Simulation summary

With HSE06 hybrid DFT, we obtain for a gold atom occupying a silicon lattice site (Au_Si) in α-quartz SiO2 (space group No. 154) (charge-state-specific ground-state geometry) (remark: the supercell may bias an open shell's anisotropy; depends on the cell's size; not checked against measurements) a biaxial strain coefficient of the formation energy, (001) plane, tensile strain positive, charge state q = 0 of -62 meV/%, a lowest slope of formation energy vs. tensile strain among defect orientations, uniaxial stress along [100], charge 0 of -62 meV/% and a dE_f/dε for uniaxial stress ∥ [100] (ε > 0 in tension, q = 0, max. over orientations) of 30 meV/%.

With DD-r2SCAN, we obtain for a scandium atom occupying a zirconium lattice site complexed with a niobium atom occupying a zirconium lattice site (Sc_Zr–Nb_Zr) in monoclinic ZrO2 (charge-state-specific ground-state geometry) (remark: the supercell may bias an open shell's anisotropy; not checked against measurements) a ∂E^f/∂ε_biax, (001) plane, tensile ε > 0, q = -1, E_F = VBM of 23 meV/% and a first derivative of the defect formation energy with respect to tensile strain, [100] uniaxial stress, q = -1, Fermi level pinned at the top of the valence band of -31 meV/%.

Calculations on a missing oxygen atom complexed with a fluorine atom occupying an oxygen lattice site (V_O–F_O) in hexagonal La2O3 (charge-state-specific ground-state geometry) with HSE06 hybrid DFT (remark: the spin is unsure; the supercell may bias an open shell's anisotropy; not checked against measurements) yield a ∂E^f/∂ε_biax, (001) plane, tensile ε > 0, q = -3, E_F = VBM of -281 meV/%, a lowest slope of formation energy vs. tensile strain among defect orientations, uniaxial stress along [100], charge -3, Fermi level at the valence band maximum of -62 meV/% and a maximum strain derivative of the defect formation energy over orientations, uniaxial tension along [100], charge state -3, Fermi level at the VBM of -29 meV/%.

With HSE06 hybrid DFT, we obtain for a missing gallium atom complexed with a cadmium atom occupying a gallium lattice site (V_Ga–Cd_Ga) in zinc-blende GaP (space group No. 216) (charge-state-specific ground-state geometry) (remark: the pair may not be bound; not checked against measurements) a minimum dE_f/dε over defect orientations for biaxial tensile strain in the (001) plane, q = -4, E_F at the VBM of 4 meV/%, a maximum dE_f/dε over defect orientations for biaxial tensile strain in the (001) plane, q = -4, E_F at the VBM of 25 meV/%, a lowest slope of formation energy vs. tensile strain among defect orientations, uniaxial stress along [110], charge -4, Fermi level at the valence band maximum of 0 meV/% and a maximum strain derivative of the defect formation energy over orientations, uniaxial tension along [110], charge state -4, Fermi level at the VBM of 17 meV/%.

With HSE06 hybrid DFT, we obtain for a missing aluminum atom complexed with a magnesium atom occupying an aluminum lattice site (V_Al–Mg_Al) in corundum (Al2O3) (charge-state-specific ground-state geometry) (remark: the spin is unsure; the supercell may bias an open shell's anisotropy; not checked against measurements) a ∂E^f/∂ε_biax, (001) plane, tensile ε > 0, q = -1, E_F = VBM of -293 meV/%, a lowest slope of formation energy vs. tensile strain among defect orientations, uniaxial stress along [100], charge -1, Fermi level at the valence band maximum of -127 meV/% and a maximum strain derivative of the defect formation energy over orientations, uniaxial tension along [100], charge state -1, Fermi level at the VBM of -56 meV/%.

Calculations on a tin atom occupying a hafnium lattice site complexed with a niobium atom occupying a hafnium lattice site (Sn_Hf–Nb_Hf) in monoclinic HfO2 (charge-state-specific ground-state geometry) with r2SCAN meta-GGA (remark: the supercell may bias an open shell's anisotropy; not checked against measurements) yield a ∂E^f/∂ε_biax, (001) plane, tensile ε > 0, q = -2, E_F = VBM of -262 meV/% and a first derivative of the defect formation energy with respect to tensile strain, [100] uniaxial stress, q = -2, Fermi level pinned at the top of the valence band of -169 meV/%.

With HSE06 hybrid DFT, we obtain for a tungsten atom occupying a hafnium lattice site complexed with a silicon atom occupying a hafnium lattice site (W_Hf–Si_Hf) in HfZrO4 (space group No. 7) (alloy with ordered site occupancies, energetically preferred defect structure taken separately for each charge) (remark: the supercell may bias an open shell's anisotropy; not checked against measurements) a biaxial strain coefficient of the formation energy, (001) plane, tensile strain positive, charge state q = 0 of -74 meV/% and a dE_f/dε (uniaxial stress ∥ [100], tensile ε > 0, q = 0) of -68 meV/%.

Calculations on N on O's site next to a vacancy of Al in rhombohedral LaAlO3 (space group R-3c) (in its lowest form at each charge) with HSE06 hybrid DFT (remark: rough, as the host's stress is far from linear; the pair may not be bound; the supercell may bias an open shell's anisotropy; not checked against measurements) yield a ∂E^f/∂ε_biax, (001) plane, tensile ε > 0, q = -3, E_F = VBM of -240 meV/%, a lowest slope of formation energy vs. tensile strain among defect orientations, uniaxial stress along [100], charge -3, Fermi level at the valence band maximum of -64 meV/% and a maximum strain derivative of the defect formation energy over orientations, uniaxial tension along [100], charge state -3, Fermi level at the VBM of -35 meV/%.

With HSE06 hybrid DFT, we obtain for the oxygen self-interstitial complexed with a tin atom occupying an indium lattice site (O_i–Sn_In) in c-In2O3 (charge-state-specific ground-state geometry) (remark: the pair may not be bound; the supercell may bias an open shell's anisotropy; not checked against measurements) a minimum dE_f/dε over defect orientations for biaxial tensile strain in the (001) plane, q = +2, E_F at the VBM of -132 meV/%, a maximum dE_f/dε over defect orientations for biaxial tensile strain in the (001) plane, q = +2, E_F at the VBM of -67 meV/%, a lowest slope of formation energy vs. tensile strain among defect orientations, uniaxial stress along [110], charge +2, Fermi level at the valence band maximum of -102 meV/% and a maximum strain derivative of the defect formation energy over orientations, uniaxial tension along [110], charge state +2, Fermi level at the VBM of 13 meV/%.

With HSE06 hybrid DFT, we obtain for an antimony atom occupying a tin lattice site complexed with a gallium atom occupying a tin lattice site (Sb_Sn–Ga_Sn) in tetragonal rutile SnO2 (charge-state-specific ground-state geometry) (remark: the supercell may bias an open shell's anisotropy; not checked against measurements) a ∂E^f/∂ε_biax, (001) plane, tensile ε > 0, q = +1, E_F = VBM of 74 meV/% and a first derivative of the defect formation energy with respect to tensile strain, [100] uniaxial stress, q = +1, Fermi level pinned at the top of the valence band of 15 meV/%.

Calculations on a germanium atom occupying a silicon lattice site complexed with a carbon atom occupying a nitrogen lattice site (Ge_Si–C_N) in beta-Si3N4 (charge-state-specific ground-state geometry) with r2SCAN meta-GGA (remark: the supercell may bias an open shell's anisotropy; not checked against measurements) yield a biaxial strain coefficient of the formation energy, (001) plane, tensile strain positive, charge state q = 0 of -269 meV/%, a lowest slope of formation energy vs. tensile strain among defect orientations, uniaxial stress along [100], charge 0 of -84 meV/% and a dE_f/dε for uniaxial stress ∥ [100] (ε > 0 in tension, q = 0, max. over orientations) of -68 meV/%.

Calculations on a zirconium atom occupying an yttrium lattice site complexed with a calcium atom occupying an yttrium lattice site (Zr_Y–Ca_Y) in cubic Y2O3 (charge-state-specific ground-state geometry) with HSEsol (remark: the supercell may bias an open shell's anisotropy; not checked against measurements) yield a minimum dE_f/dε over defect orientations for biaxial tensile strain in the (001) plane, q = +1, E_F at the VBM of 25 meV/%, a maximum dE_f/dε over defect orientations for biaxial tensile strain in the (001) plane, q = +1, E_F at the VBM of 52 meV/%, a lowest slope of formation energy vs. tensile strain among defect orientations, uniaxial stress along [110], charge +1, Fermi level at the valence band maximum of -1 meV/% and a maximum strain derivative of the defect formation energy over orientations, uniaxial tension along [110], charge state +1, Fermi level at the VBM of 43 meV/%.

With r2SCAN meta-GGA, we obtain for a scandium atom occupying a magnesium lattice site complexed with a gallium atom occupying a magnesium lattice site (Sc_Mg–Ga_Mg) in B1 MgO (charge-state-specific ground-state geometry) (remark: the supercell may bias an open shell's anisotropy; not checked against measurements) a minimum dE_f/dε over defect orientations for biaxial tensile strain in the (001) plane, q = -1, E_F at the VBM of -286 meV/%, a maximum dE_f/dε over defect orientations for biaxial tensile strain in the (001) plane, q = -1, E_F at the VBM of -243 meV/%, a lowest slope of formation energy vs. tensile strain among defect orientations, uniaxial stress along [110], charge -1, Fermi level at the valence band maximum of -159 meV/% and a maximum strain derivative of the defect formation energy over orientations, uniaxial tension along [110], charge state -1, Fermi level at the VBM of -71 meV/%.

Calculations on Al on Si's site next to N on O's site in Si2N2O (space group Cmc21) (in its lowest form at each charge) with r2SCAN meta-GGA (remark: the pair may not be bound; the supercell may bias an open shell's anisotropy; not checked against measurements) yield a ∂E^f/∂ε_biax, (001) plane, tensile ε > 0, q = -1, E_F = VBM of -193 meV/% and a first derivative of the defect formation energy with respect to tensile strain, [100] uniaxial stress, q = -1, Fermi level pinned at the top of the valence band of -92 meV/%.

Calculations on a magnesium atom occupying a gallium lattice site complexed with a beryllium atom occupying a gallium lattice site (Mg_Ga–Be_Ga) in monoclinic Ga2O3 (charge-state-specific ground-state geometry) with r2SCAN meta-GGA (remark: the supercell may bias an open shell's anisotropy; not checked against measurements) yield a ∂E^f/∂ε_biax, (001) plane, tensile ε > 0, q = -1, E_F = VBM of 4 meV/% and a first derivative of the defect formation energy with respect to tensile strain, [100] uniaxial stress, q = -1, Fermi level pinned at the top of the valence band of -27 meV/%.

With r2SCAN meta-GGA, we obtain for a missing fluorine atom complexed with a lanthanum atom occupying a calcium lattice site (V_F–La_Ca) in α-CaF2 (charge-state-specific ground-state geometry) (remark: the supercell may bias an open shell's anisotropy; not checked against measurements) a minimum dE_f/dε over defect orientations for biaxial tensile strain in the (001) plane, q = -1, E_F at the VBM of -151 meV/%, a maximum dE_f/dε over defect orientations for biaxial tensile strain in the (001) plane, q = -1, E_F at the VBM of -141 meV/%, a lowest slope of formation energy vs. tensile strain among defect orientations, uniaxial stress along [110], charge -1, Fermi level at the valence band maximum of -40 meV/% and a maximum strain derivative of the defect formation energy over orientations, uniaxial tension along [110], charge state -1, Fermi level at the VBM of -38 meV/%.